Computed values

| compound | case | functional | remark | charge state of lowest formation energy over the whole Si band gap [e] |
|---|---|---|---|---|
| (V_O + S) complex near the interface of a HfO₂/SiO₂ stack on a Si(001) substrate | a-SiO₂, 0.1 Å from interface 1 = upper Si(001) surface in contact with SiO₂ | TASK | one site in one model; shallow levels aren't counted; includes a wider rearrangement of the stack | 0.00 |
| an N vacancy with added F near the interface of Si3N4 on Si(001) | 2.1 Å into the amorphous Si3N4 from interface 1 | TASK | one site in one model; shallow levels aren't counted; includes a wider rearrangement of the stack; the defect moves or rebonds away from this site | 0.00 |
| O_i close to the Si(001)–HfO₂ boundary | 8.0 Å into the Si from interface 2, the lower (001) face of Si against HfO2, bonded to 2 Si at charge 0 | HISS | one site in one model; shallow levels aren't counted | 0.00 |
| a Si dangling bond (backed by three Si) with added Cl near the interface of Si2N2O on Si(001) | 1.0 Å into the Si from interface 2 | HISS | one site in one model; shallow levels aren't counted; a lower structure may be missing | 0.00 |
| Cu_i close to the Si(001)–Si₄O₅N₂ boundary | 0.0 Å into the Si from interface 2, bonded to 1 H + 1 N + 1 O + 2 Si at charge +1 | HISS | one site in one model; shallow levels aren't counted | 1 |
| interstitial O near the interface of SiO2 on Si(111) | 0.7 Å into the Si from interface 1, bonded to 2 Si at charge 0, bonded to 2 Si at charge -2 | HSE06 | one site in one model; shallow levels aren't counted | 0.00 |
| Si on Al's site near the interface of Al2O3 on Si(001) | 1.6 Å into amorphous Al₂O₃ from interface 2, the lower (001) face of Si against Al₂O₃, site bonded to 4 O | r2SCAN | one site in one model; shallow levels aren't counted | 1 |